First-principles data

PBEsol+DMFT run on rhombohedral Ni3Cu3S8 in R-3m, #166 finished: max. long-lived d moment (PM state) = 0.151 μB, highest instantaneous on-site magnetic moment of the d electrons = 1.137 μB
PBEsol+DMFT run on tetragonal MnRu5Ga4 (110) surface in P4/mmm, #123, t_film = 8.4 Å finished: max. long-lived d moment (PM state) = 3.644 μB, highest instantaneous on-site magnetic moment of the d electrons = 3.807 μB
PBEsol+DMFT run on hexagonal MnRhAs in P63mc, #186 finished: max. long-lived d moment (PM state) = 3.460 μB, highest instantaneous on-site magnetic moment of the d electrons = 3.624 μB
PBEsol+DMFT run on fcc Fe, cobalt at a substitutional site (Co(Fe)), 3.7% Co substitution finished: max. long-lived d moment (PM state) = 1.648 μB, highest instantaneous on-site magnetic moment of the d electrons = 2.355 μB
PBEsol+DMFT run on Co2Pd in P-62m, (10-10) surface, 7.8 Å film finished: max. long-lived d moment (PM state) = 1.744 μB, highest instantaneous on-site magnetic moment of the d electrons = 1.940 μB, quasiparticle mass enhancement = 4.279
PBEsol+DMFT run on hexagonal MnCuGa (10-10) surface in P-62m, #189, t_film = 14.1 Å finished: max. long-lived d moment (PM state) = 3.719 μB, highest instantaneous on-site magnetic moment of the d electrons = 3.822 μB
PBEsol+DMFT run on tetragonal Ru4Zn2SnGe in P4/mmm, #123, lead atom occupying a tin lattice site (Pb(Sn)), 1/4 substitution finished: max. long-lived d moment (PM state) = 0.193 μB, highest instantaneous on-site magnetic moment of the d electrons = 1.437 μB
PBEsol+DMFT run on orthorhombic VW3N4 in Pmm2, #25, neutral tungsten vacancy (Vac(W)) (site 2 of 3), 32 atoms per supercell finished: max. long-lived d moment (PM state) = 0.237 μB, highest instantaneous on-site magnetic moment of the d electrons = 1.758 μB
PBEsol+DMFT run on cubic TaCo2 in Fd-3m, #227, rhenium atom occupying a cobalt lattice site (Re(Co)), 1/16 substitution finished: max. long-lived d moment (PM state) = 0.257 μB, highest instantaneous on-site magnetic moment of the d electrons = 1.482 μB
PBEsol+DMFT run on tetragonal ScMnGe in I4/mmm, #139, hafnium atom occupying a scandium lattice site (Hf(Sc)), 1/10 substitution finished: max. long-lived d moment (PM state) = 3.317 μB, highest instantaneous on-site magnetic moment of the d electrons = 3.530 μB
PBEsol+DMFT run on tetragonal MnNi3Zn2 in P4/mmm, #123 finished: max. long-lived d moment (PM state) = 3.583 μB, highest instantaneous on-site magnetic moment of the d electrons = 3.725 μB
PBEsol+DMFT run on LuFe4B in P6/mmm, C substituting for B, 1 in 6 finished: max. long-lived d moment (PM state) = 1.562 μB, highest instantaneous on-site magnetic moment of the d electrons = 2.245 μB
PBEsol+DMFT run on tetragonal FeCoSn4 (100) surface in I422, #97, t_film = 12.6 Å finished: max. long-lived d moment (PM state) = 1.344 μB, highest instantaneous on-site magnetic moment of the d electrons = 2.064 μB, quasiparticle mass enhancement = 2.201
PBEsol+DMFT run on rhombohedral ScCrAs2 (11-20) surface in R-3m, #166, t_film = 3.8 Å finished: max. long-lived d moment (PM state) = 3.249 μB, highest instantaneous on-site magnetic moment of the d electrons = 3.541 μB
PBEsol+DMFT run on Pd5Ag3 in Fmmm finished: max. long-lived d moment (PM state) = 0.058 μB, highest instantaneous on-site magnetic moment of the d electrons = 0.635 μB, quasiparticle mass enhancement = 1.095
PBEsol+DMFT run on TiCo in P4/mmm finished: max. long-lived d moment (PM state) = 0.501 μB, highest instantaneous on-site magnetic moment of the d electrons = 1.627 μB, quasiparticle mass enhancement = 1.704